Q: What does MACE-MPA-0 (machine-learned potential) give for SnZn$_{3}$Pd$_{3}$Ge (Pm)?
A: The volume is 16.0 Å³/atom.

Task: estimate the LDA result for wurtzite gallium(III) antimonide (P6$_{3}$mc).
Answer: volume 27.8 Å³/atom

Q: What does PBEsol give for ZrTi$_{2}$PbO$_{6}$ (P4/mmm)?
A: The density of states within about 0.2 eV of the Fermi level is 0.320 states/eV per atom.

Q: What does LDA give for Mn$_{2}$SrAs$_{2}$ (P-3m1) (AFM, alternating (11-20) planes) (remark: doubtful: it includes the strain energy of another functional's geometry)?
A: The energy relative to the ferromagnetic start is 70.79 meV per Mn atom.

Q: What does PBEsol give for TaPb$_{2}$LaO$_{6}$ (C2/m) (under biaxial strain of +3% in the (001) plane)?
A: The calculated band gap is 1.70 eV.

Q: What does rev-vdW-DF2 give for Na6Cl5Br (Cmmm) (-0.5% biaxial strain in the (010) plane)?
A: The volume is 23.0 Å³/atom.

Q: What does r2SCAN give for VTaO$_{4}$ (Cmmm) (under 5 GPa pressure) (remark: doubtful)?
A: The density of states within about 0.2 eV of the Fermi level is 0.362 states/eV per atom.

Q: What does PBEsol give for VNbO$_{5}$ (Cm) (under biaxial strain of +1.5% in the (001) plane)?
A: The lattice constant a is 12.46 Å, the lattice constant b is 3.755 Å, the lattice constant c is 3.945 Å, the density is 4.027 g/cm³, the mean distance to the nearest neighbour is 1.775 Å and the longest distance from O to its first shell of neighbours is 2.149 Å.

Task: estimate the PBE result for Mn$_{2}$CuO$_{3}$ (I4/mmm).
Answer: magnetic moment 1.50 μB/atom

Task: estimate the HSE06 result for Hg$_{2}$AsI (R3m).
Answer: calculated band gap 0.00 eV

Task: estimate the PBEsol result for PtFe (R-3m).
Answer: density of states within about 0.2 eV of the Fermi level 0.758 states/eV per atom, mean Fermi velocity 4.442 10⁵ m/s, spin polarisation near the Fermi level -49.84 % and largest spin moment on one atom 2.819 μB
Experimentally, PtFe (CuAuI type, P4/mmm) has an ordered moment of 2.8 μB (for Fe, 300 K, atomically ordered).

Q: What does PET-OMAD-S (machine-learned potential) give for Ge$_{2}$SiN$_{4}$ (R3m) (+4.5% (11-20) biaxial strain, out-of-plane dimension fixed)?
A: The energy relative to the unstrained cell is 69.09 meV/atom and the mean in-plane stress, positive in tension is 23.72 GPa.